Calculated properties

When a tungsten dopant on a hafnium site (W(Hf)) in monoclinic hafnium dioxide (net spin 0 μB at charge +2 and 1 μB at charge +1) is calculated with DD-r2SCAN (remark: such values missed their lab check), the PL band width W(0 K) for electron capture by the +2 state is 0.57 eV.

When a vacancy of N in wurtzite GaN in P63mc (net spin 1 μB at charge +2 and 0 μB at charge +1) is calculated with DD-r2SCAN (remark: one charge is never the lowest (negative U); such values missed their lab check), the PL band width W(0 K) for electron capture by the +2 state is 0.42 eV.

We ran r2SCAN meta-GGA on an yttrium interstitial defect (Y(i)) in c-silicon (net spin 1 μB at charge +2 and 2 μB at charge +1) (remark: the spin is unsure; such values missed their lab check) and found that its PL band width W(0 K) for electron capture by the +2 state is 0.08 eV and its luminescence band width at 0 K for capture of a hole by the defect with charge +1 is 0.09 eV.

We ran r2SCAN meta-GGA on an iridium dopant on a silicon site (Ir(Si)) in 4H-silicon carbide (on the hexagonal site of Si, net spin 0 μB at charge +1 and 1 μB at charge 0) (remark: such values missed their lab check) and found that its PL band width W(0 K) for electron capture by the +1 state is 0.36 eV and its luminescence band width at 0 K for capture of a hole by the defect with charge 0 is 0.36 eV.